Calculated properties

Within r²SCAN with semicore states, an O atom (bonded to 2 Ga and 1 Zn at 1.82 to 1.96 Å) in a-Ga-Zn-O (cation ratio Ga:Zn = 2:1) (undefected host, quenched structure no. 6) (remark: such values missed their lab check; a learned potential made the glass) is found to have a quadrupole coupling C_Q of ¹⁷O of 5.91 MHz.
An O atom (bonded to 1 Ga and 2 Zn; 1.76 Å from the defect) at an O vacancy (charge +2; the missing O was bonded to 2 Ga and 1 Zn; nearest metals Zn at 2.0 Å, Ga at 2.2 Å, Ga at 2.9 Å, Zn at 3.3 Å and Ga at 3.5 Å) in a-Ga-Zn-O (cation ratio Ga:Zn = 1:1) was studied in LAK on r²SCAN geometries (remark: such values missed their lab check; a learned potential made the glass), where its quadrupole coupling C_Q of ¹⁷O equals 5.70 MHz.
Within HSE06 on r²SCAN geometries, an O atom (bonded to 3 Ga; 2.90 Å from the defect) at interstitial H (charge -1; as H on metal; nearest metals Ga at 1.5 Å, Zn at 2.0 Å, Ga at 3.0 Å, Ga at 3.3 Å and Ga at 3.3 Å) in a-Ga-Zn-O (cation ratio Ga:Zn = 5:1) (remark: such values missed their lab check; a learned potential made the glass; usually not the lowest form at this charge; includes a lasting rearrangement of the glass) is found to have a quadrupole coupling C_Q of ¹⁷O of 6.51 MHz.
An O atom (bonded to 2 In and 1 Ga; 2.99 Å from the defect) at an O vacancy (charge 0; the missing O was bonded to 2 In and 1 Ga; nearest metals In at 1.7 Å, In at 1.9 Å, Ga at 2.6 Å, Ga at 3.1 Å and Ga at 3.4 Å) in amorphous phase of In-Ga-Zn-O with 3:2:1 cation stoichiometry was studied in r2SCAN (remark: such values missed their lab check; a learned potential made the glass), where its quadrupole coupling C_Q of ¹⁷O equals 4.83 MHz and its field-gradient asymmetry η equals 0.56.
Within HSE06 on r²SCAN geometries, an O atom (of a hydroxyl; neighbours Zn at 2.03 Å (which has 4 O), Zn at 2.13 Å (5 O), In at 2.19 Å (5 O); H at 1.011 Å; 1.01 Å from the defect) at interstitial H (charge -1; as a hydroxyl; nearest metals Zn at 2.5 Å, Zn at 2.6 Å, Zn at 2.6 Å, Zn at 2.7 Å and In at 2.7 Å) in a-In-Zn-O (cation ratio In:Zn = 1:5) (remark: such values missed their lab check; a learned potential made the glass; it may ionize in a larger cell; metals trap two of the electrons, and in HSE06 such forms are almost never as stable as charge +1; includes a lasting rearrangement of the glass) is found to have a quadrupole coupling C_Q of ¹⁷O of -3.85 MHz and a field-gradient asymmetry η of 0.73.
An O atom (bonded to 2 In and 1 Ga; 3.93 Å from the defect) at interstitial H (charge +1; as a hydroxyl; nearest metals In at 2.5 Å, In at 2.5 Å, In at 2.8 Å, In at 3.0 Å and In at 3.1 Å) in a-In-Ga-O (cation ratio In:Ga = 2:1) was studied in LAK on r²SCAN geometries (remark: such values missed their lab check; a learned potential made the glass), where its quadrupole coupling C_Q of ¹⁷O equals 5.25 MHz.
An O atom (bonded to 2 In and 2 Zn; 2.43 Å from the defect) at interstitial H (charge -1; as H on metal; nearest metals Zn at 1.6 Å, In at 1.8 Å, Zn at 2.4 Å, Zn at 2.9 Å and Zn at 3.1 Å) in a-In-Zn-O (cation ratio In:Zn = 1:2) was studied in r2SCAN (remark: such values missed their lab check; a learned potential made the glass; usually not the lowest form at this charge), where its quadrupole coupling C_Q of ¹⁷O equals -2.55 MHz and its field-gradient asymmetry η equals 0.43.
Within r²SCAN with semicore states, an O atom (bonded to 2 In and 1 Ga at 1.86 to 2.18 Å) in a-In-Ga-O (cation ratio In:Ga = 1:1) (undefected host, quenched structure no. 8) (remark: such values missed their lab check; a learned potential made the glass) is found to have a quadrupole coupling C_Q of ¹⁷O of 5.41 MHz.
Within r2SCAN, an O atom (bonded to 3 In and 1 Zn; 3.44 Å from the defect) at an O vacancy (charge +2; the missing O was bonded to 4 In; nearest metals In at 2.2 Å, In at 2.3 Å, In at 2.4 Å, In at 2.8 Å and Zn at 3.2 Å) in a-In-Zn-O (cation ratio In:Zn = 1:1) (remark: such values missed their lab check; a learned potential made the glass; the sign means little, as η is near 1) is found to have a quadrupole coupling C_Q of ¹⁷O of 2.00 MHz and a field-gradient asymmetry η of 0.98.
An O atom (bonded to 1 Ga and 3 Zn; to 2 Ga and 1 Zn without the defect; 2.58 Å from the defect) at interstitial H (charge -1; as H on metal; nearest metals Ga at 1.6 Å, Ga at 2.4 Å, Zn at 3.0 Å, Zn at 3.2 Å and Zn at 3.3 Å) in amorphous Ga-Zn oxide (Ga:Zn = 1:2) was studied in HSE06 on r²SCAN geometries (remark: such values missed their lab check; a learned potential made the glass; usually not the lowest form at this charge; includes a lasting rearrangement of the glass), where its quadrupole coupling C_Q of ¹⁷O equals 3.36 MHz.
Within LAK on r²SCAN geometries, an O atom (bonded to 1 In, 1 Ga and 1 Zn; to 2 In, 1 Ga and 1 Zn without the defect; 3.42 Å from the defect) at an O vacancy with one H 3.7 Å away (charge -1; as H on metal; the missing O was bonded to 1 In, 1 Ga and 1 Zn; the metals nearest to the vacant site are In at 2.2 Å, In at 2.6 Å, Ga at 3.3 Å, Zn at 3.6 Å and Ga at 3.8 Å) in amorphous In-Ga-Zn oxide (In:Ga:Zn = 2:1:1) (remark: such values missed their lab check; a learned potential made the glass; it may ionize in a larger cell; metals trap two of the electrons, and in HSE06 such forms are almost never as stable as charge +1; includes a lasting rearrangement of the glass) is found to have a quadrupole coupling C_Q of ¹⁷O of 3.20 MHz.
Within HSE06 on r²SCAN geometries, an O atom (bonded to 1 In, 2 Ga and 1 Zn; to 2 In, 1 Ga and 1 Zn without the defect; 2.36 Å from the defect) at an O vacancy with one H 3.9 Å away (charge -1; as H on metal; the missing O was bonded to 1 In and 2 Ga; the metals nearest to the vacant site are In at 1.4 Å, Ga at 1.7 Å, Zn at 2.2 Å, Ga at 2.8 Å and Zn at 3.6 Å) in amorphous phase of In-Ga-Zn-O with 1:2:1 cation stoichiometry (remark: such values missed their lab check; a learned potential made the glass; metals trap two of the electrons, and in HSE06 such forms are almost never as stable as charge +1; the sign means little, as η is near 1) is found to have a quadrupole coupling C_Q of ¹⁷O of 4.39 MHz.
Within r²SCAN with semicore states, an O atom (bonded to 1 In and 2 Zn at 1.90 to 2.11 Å) in amorphous phase of In-Ga-Zn-O with 1:3:6 cation stoichiometry (undefected host, quenched structure no. 8) (remark: such values missed their lab check; a learned potential made the glass) is found to have a quadrupole coupling C_Q of ¹⁷O of 5.17 MHz.
An O atom (bonded to 2 In and 1 Zn at 1.98 to 2.13 Å) in amorphous phase of In-Ga-Zn-O with 4:1:1 cation stoichiometry (undefected host, quenched structure no. 5) was studied in r²SCAN with semicore states (remark: such values missed their lab check; a learned potential made the glass), where its quadrupole coupling C_Q of ¹⁷O equals 2.98 MHz.
An O atom (bonded to 3 Ga at 1.83 to 1.92 Å) (the higher in coupling of 2 such) in glassy Ga2O3 (undefected host, quenched structure no. 5) was studied in LAK on r²SCAN geometries (remark: such values missed their lab check; a learned potential made the glass), where its quadrupole coupling C_Q of ¹⁷O equals 5.82 MHz.
An O atom (bonded to 1 In and 3 Zn at 1.92 to 2.20 Å) in amorphous In-Zn oxide (In:Zn = 1:3) (defect-free, quenched sample 6) was studied in r²SCAN with semicore states (remark: such values missed their lab check; a learned potential made the glass), where its quadrupole coupling C_Q of ¹⁷O equals 2.87 MHz.